[r2SCAN] N at the Ir Σ11 (113) symmetric tilt GB with [1-10] tilt axis (fcc), 1 solute atom per 0.86 nm² (remark: this method missed its lab check): minimum segregation energy over all sites, relative to an interstitial site in bulk Ir (negative if bound) = -0.50 eV